DFT results

formula  system  theory  remark  result
*HCO → *CO + *H on the Co/Si-terminated CoSi2(110) facet  -  harmonic transition-state theory on RPBE//rev-vdW-DF2  the saddle is mainly another motion than the bond's breaking  log10 of the forward rate constant in s⁻¹ at 200 °C 7.6; log10 of the forward rate constant in s⁻¹ at 300 °C 8.7; log10 of the forward rate constant in s⁻¹ at 400 °C 9.4; lg(k_rev/s⁻¹) at 300 °C, site-normalised, unit coverages 1.0
reaction Ru(EtCp)* + O* → Ru* + cyclo[C(CH2CH3)(O)CHCHCHCH]* on Ru(0001)  -  harmonic transition-state theory on optB88-vdW//rev-vdW-DF2  the same calculation in rev-vdW-DF2 missed its lab check on barriers; only an estimate, as no saddle converged  200 °C forward rate constant per site at unit coverages, log10(k/s⁻¹) -12.0; 300 °C forward rate constant per site at unit coverages, log10(k/s⁻¹) -7.8; 400 °C forward rate constant per site at unit coverages, log10(k/s⁻¹) -4.9; lg(k_rev/s⁻¹) at 300 °C, site-normalised, unit coverages 7.2
the reaction SiOC(CH3)(CHC(CH3)(O))* → acac* + Si* on Mo(111)  acac: acetylacetonate  harmonic transition-state theory on rev-vdW-DF2  this method missed its lab check on barriers; the barrier may be too low, as DFT didn't follow the whole path  log10 of the forward rate constant in s⁻¹ at 200 °C 8.4; log10 of the forward rate constant in s⁻¹ at 300 °C 9.3; log10 of the forward rate constant in s⁻¹ at 400 °C 9.9; lg(k_rev/s⁻¹) at 300 °C, site-normalised, unit coverages 2.6
reaction Rh(acac)(cod)* → Rh(cod)* + acac* on Rh(111) precovered with 3.8 NH per nm²  1.57 nm² cell, acac: acetylacetonate, cod: 1,5-cyclooctadiene  harmonic transition-state theory on r²SCAN+rVV10//rev-vdW-DF2  the same calculation in rev-vdW-DF2 missed its lab check on clean surfaces' barriers; DFT didn't follow the whole path; the slab's lower magnetic state isn't used; may be too fast, as any rise to the separated fragments isn't counted  log10 of the forward rate constant in s⁻¹ at 200 °C 9.1; log10 of the forward rate constant in s⁻¹ at 300 °C 9.9; log10 of the forward rate constant in s⁻¹ at 400 °C 10.4
surface decomposition of SiBr2I2* to SiBr2I* + I* on the Si termination of tetragonal-phase MoSi2(112)  -  harmonic transition-state theory on optB88-vdW//rev-vdW-DF2  the same calculation in rev-vdW-DF2 missed its lab check on barriers; an adsorbate has partly split  log10 of the forward rate constant in s⁻¹ at 200 °C 7.0; log10 of the forward rate constant in s⁻¹ at 300 °C 8.0; log10 of the forward rate constant in s⁻¹ at 400 °C 8.6
Al(C2H5)Br(ads) → Al(C2H5)(ads) + Br(ads) on Al-terminated γ-TiAl(110)  -  harmonic transition-state theory on r²SCAN+rVV10//rev-vdW-DF2  the same calculation in rev-vdW-DF2 missed its lab check on barriers; the slab's lower magnetic state isn't used  log10 of the forward rate constant in s⁻¹ at 200 °C 11.0; log10 of the forward rate constant in s⁻¹ at 300 °C 11.2; log10 of the forward rate constant in s⁻¹ at 400 °C 11.4; lg(k_rev/s⁻¹) at 300 °C, site-normalised, unit coverages 11.9
dissociation of adsorbed CH3CHCH2 into adsorbed CH3CHCH and adsorbed H on the Ru/Si-terminated (110) surface of CsCl-type RuSi  -  harmonic transition-state theory on optB88-vdW//rev-vdW-DF2  the same calculation in rev-vdW-DF2 missed its lab check on barriers  log10 of the forward rate constant in s⁻¹ at 200 °C 4.4; log10 of the forward rate constant in s⁻¹ at 300 °C 5.9; log10 of the forward rate constant in s⁻¹ at 400 °C 7.0; lg(k_rev/s⁻¹) at 300 °C, site-normalised, unit coverages 7.7; log10 of the probability of reaction per surface impingement from the gas at 300 °C -4.1
the reaction AlH(Me-amd)* → AlH* + Me-amd* on Ir(111)  Me-amd: N,N'-dimethylacetamidinate  harmonic transition-state theory on RPBE//rev-vdW-DF2  a bond is so stretched that an adsorbate may be little more than its pieces  log10 of the forward rate constant in s⁻¹ at 200 °C -6.1; log10 of the forward rate constant in s⁻¹ at 300 °C -3.3; log10 of the forward rate constant in s⁻¹ at 400 °C -1.3
*CHCNCH → *CHNCC + *H on the Al/Co-terminated CoAl(110) facet  -  harmonic transition-state theory on r²SCAN+rVV10//rev-vdW-DF2  the same calculation in rev-vdW-DF2 missed its lab check on barriers; the slab's lower magnetic state isn't used  log10 of the forward rate constant in s⁻¹ at 200 °C 1.5; log10 of the forward rate constant in s⁻¹ at 300 °C 3.6; log10 of the forward rate constant in s⁻¹ at 400 °C 5.1; lg(k_rev/s⁻¹) at 300 °C, site-normalised, unit coverages 4.9
Nb(CH3)2* → Nb(CH3)* + CH3* on Si-terminated NbSi2(10-12)  -  harmonic transition-state theory on optB88-vdW//rev-vdW-DF2  the same calculation in rev-vdW-DF2 missed its lab check on barriers; a bond is so stretched that an adsorbate may be little more than its pieces  log10 of the forward rate constant in s⁻¹ at 200 °C 12.6; log10 of the forward rate constant in s⁻¹ at 300 °C 12.7; log10 of the forward rate constant in s⁻¹ at 400 °C 12.8
the reaction SiCl2CH3* → SiClCH3* + Cl* on W(110)  -  harmonic transition-state theory on r²SCAN+rVV10//rev-vdW-DF2  the same calculation in rev-vdW-DF2 missed its lab check on barriers; further bonds break past the saddle  log10 of the forward rate constant in s⁻¹ at 200 °C 12.2; log10 of the forward rate constant in s⁻¹ at 300 °C 12.3; log10 of the forward rate constant in s⁻¹ at 400 °C 12.4; lg(k_rev/s⁻¹) at 300 °C, site-normalised, unit coverages 7.2
elementary step C2H5* + * → C2H4* + H* on Al3Ta(110) with Al termination  -  harmonic transition-state theory on r²SCAN+rVV10//rev-vdW-DF2  the same calculation in rev-vdW-DF2 missed its lab check on barriers  log10 of the forward rate constant in s⁻¹ at 200 °C -0.5; log10 of the forward rate constant in s⁻¹ at 300 °C 1.8; log10 of the forward rate constant in s⁻¹ at 400 °C 3.5; lg(k_rev/s⁻¹) at 300 °C, site-normalised, unit coverages 9.2